compound  symmetry  method  calculated smallest direct gap [eV]  hole mass (harmonic mean over directions) [m_e]
In2Ga2AlAs5  I-4m2  HISS  1.565  0.170